We ran RPBE on ReK₂I₃Cl₃ [Fmm2] (remark: doubtful) and found that its hole mass (harmonic mean over directions) is 2.228 m_e.

When WMoS3Se [Cm] is calculated with r²SCAN+D3(BJ), the hole mass (harmonic mean over directions) is 0.737 m_e.

We ran LDA on ordered Sn₀.₁₂₅Ge₀.₈₇₅Se₀.₆₂₅Te₀.₂₅S₀.₁₂₅ [Pm] and found that its hole mass (harmonic mean over directions) is 0.406 m_e.

When NbTaLi₁₆P₈O [R3] is calculated with PBEsol, the hole mass (harmonic mean over directions) is 1.151 m_e and the energy of mixing from Li16Ta2P8O and Li16Nb2P8O in the R-3 structure is -0.008 meV/atom.

We ran PBE on LaSi2TaO8 [I-4m2] (remark: doubtful) and found that its hole mass (harmonic mean over directions) is 1.349 m_e.

We ran r2SCAN on Al₆P₂Sb₃As [Cm] (remark: doubtful) and found that its hole mass (harmonic mean over directions) is 0.334 m_e.

We ran LDA on a nanosheet of PtSnS₄ and found that its hole mass (harmonic mean over directions) is 0.440 m_e.

When ordered Al₀.₂₅In₀.₇₅Sb₀.₇₅As₀.₂₅ [R3m] is calculated with r2SCAN, the hole mass (harmonic mean over directions) is 0.210 m_e.

When BaPbF2ClI [Pm] is calculated with PBE+D3(BJ) (remark: doubtful), the hole mass (harmonic mean over directions) is 1.232 m_e.

When Li2TaNbO6 [R-3] is calculated with WC, the hole mass (harmonic mean over directions) is 1.797 m_e.

We ran r2SCAN on ordered Ba₀.₅Sr₀.₅Zr₀.₅Ti₀.₅O₃ [Pmmm] and found that its hole mass (harmonic mean over directions) is 1.387 m_e.

We ran PBEsol on ordered Al₀.₆₂₅In₀.₃₇₅P₀.₂₅As₀.₂₅Sb₀.₅ [Cm] and found that its hole mass (harmonic mean over directions) is 0.183 m_e and its energy of mixing from In4PAsSb2 and Al4PAsSb2 in the Pm structure is 19.39 meV/atom.

When NbScY₂O₇ [Cm] is calculated with PBE, the hole mass (harmonic mean over directions) is 2.622 m_e, the shear modulus (Hill average) is 34.80 GPa, the Young's modulus (Hill average) is 94.36 GPa, the Poisson's ratio (Hill average) is 0.356 and the longitudinal speed of sound in a polycrystal is 6.220 km/s.

When Li₂CO₃ [P2₁/m] is calculated with PBE, the hole mass (harmonic mean over directions) is 6.437 m_e.

We ran LDA on MgZn3I8 [P-3m1] and found that its hole mass (harmonic mean over directions) is 0.541 m_e, its shear modulus (Hill average) is 16.60 GPa, its Young's modulus (Hill average) is 42.67 GPa, its elastic constant C11 is 72.57 GPa, its elastic constant C12 is 26.76 GPa and its elastic constant C13 is 17.31 GPa.

We ran MS2 on Ca₂AsCl [P3m1] (remark: doubtful) and found that its hole mass (harmonic mean over directions) is 1.022 m_e.